Calculated properties

crystal	system	method	remark	result
monolayer MoS2 with 8.6 S per nm² replaced by F	1.40 nm² cell	r²SCAN+rVV10	a rebuilt layer, which a real surface needn't reach; from a provisional projection	avg. ICOHP (Mo–S back bonds, intact), before modification, surface Mo binding 2 added F -3.46 eV; final-state average ICOHP of the unbroken back bonds to S of surface Mo atoms having 2 added F neighbours -3.54 eV
cyclo[C(C(CH)(CH3))CHCHC(CH3)(O)CHCH] adsorbed on Ru(10-11)	-	rev-vdW-DF2	-	shortest C–Ru bond length between adsorbate and surface 2.06 Å; shortest H–Ru bond length between adsorbate and surface 1.93 Å; shortest O–Ru bond length between adsorbate and surface 2.06 Å; carbon–hydrogen bond length in the adsorbate 1.18 Å; longest carbon-carbon bond length in the adsorbate 1.53 Å; carbon–oxygen bond length in the adsorbate 1.46 Å
bare β-Si3N4(0001)	band of the antisymmetric deformation of CH3 bonded to N (the lower in wavenumber of 2 such; one mode per cell) at the reacting site after the step Hf(NEtMe)4 → Hf(NEtMe)3* + NEtMe*, 1.5 nm² cell	PBEsol	such values missed their lab check in r2SCAN+rVV10; the product may have lower forms	harmonic frequency 1325 cm^-1
alpha-Sb2Te3	Si_i defect, with the pure elements as reservoirs	HSE06	an unsure finite-size correction; a lower state may be missing; not checked against measurements	formation energy for E_F in the middle of the band gap 1.54 eV; ground-state defect charge for E_F − E_V = E_g/2 2 e; defect formation energy of the +2 charge state for E_F at the valence band edge 1.11 eV